Crystal  System  Theory  Remark  Shortest distance from the molecule's O to the surface's Al [Å]  Height of the precursor's Mo above the undisturbed layer's top heavy atom [Å]  Net Bader charge of the adsorbed molecule [e]
amorphous Al2O3 with 7.2 OH per nm²  MoO2Cl2 adsorbed on a full inhibitor layer of hexamethyldisilazane (bound by SiMe3(NHSiMe3) + H* → SiC3H9* + SiC3H11N; 2.7 per nm²), 1.11 nm² cell  r²SCAN+rVV10  one patch of a glass that a learned potential made; the slab has a lower form  2.06  -0.9  -0.05